DFT results

When Zn4TeS3 (I-42m) is calculated with r2SCAN, the strain at the best simple match to GaAs(001) that keeps its symmetry is 1.6 %.